Calculated properties

Formula	Space group	System	Functional	Remark	Vertical transition energy for radiative hole capture, initial charge state -2 [eV]
monoclinic HfO2	P21/c	F on O's site next to a vacancy of O, on the O site with 4 Hf neighbours at a mean 2.20 Å and the O site with 3 Hf neighbours at a mean 2.08 Å, net spin 0 μB at charge -1 and 1 μB at charge -2	HSE06	a lower electronic state was found; the host also self-traps holes; such energies were too low in their lab check	4.83